Simulation summary

Formula, System, Theory, Remark, Result
Cl at the Σ3 (111)[1-10] symmetric tilt grain boundary in fcc Ir, one solute atom per 0.77 nm², DFT (r2SCAN), not checked against measurements, "surface binding energy of the solute relative to a substitutional site in bulk Ir, negative for binding, at the most stable site on either fracture surface -6.27 eV"
interfacial P in the Ir(111)/N-TiN(111) coincidence interface (N-terminated TiN), "one solute atom per 1.02 nm², with TiN strained 0.8% and 0.8% to fit a 16:13 surface-cell match at 13.9° rotation", DFT (r2SCAN), "not checked against measurements; an idealized interface, with no sites tried inside the TiN", "surface segregation energy, substitutional solute in bulk Ir to the Ir fracture surface, negative if bound -2.97 eV"